Computed values

Compound	Space group	Theory	Energy of formation [eV/atom]
monoclinic Cs₂HfO₃	C2/m	r2SCAN+rVV10	-2.55
rhombohedral Ag₆F₃K	R3̄m	r²SCAN	-1.04
TaBr2F2	Cmce	r2SCAN+rVV10	-2.04
triclinic Co₆O₁₇P₄	P1̄	r2SCAN+U	-1.91